Formula; Symmetry; Case; Theory; Remark; Isotropic ²⁷Al HFCC [MHz]; ²⁷Al dipolar hyperfine coupling b (A∥ = a_iso + 2b) [MHz]
wurtzite AlN; P63mc; Zn on Al's site next to Zn on Al's site, charge 0, spin 1, about Cs symmetry, nucleus: Al with 4 N at 1.87 to 1.90 Å, 4.38 Å from the atom with the most spin, mean of 2 alike; PBEsol on HSE06 geometries; "not a gapped ground state in this method; sensitive to the k-mesh; the isotropic part lacks core polarization"; -7.37; 0.43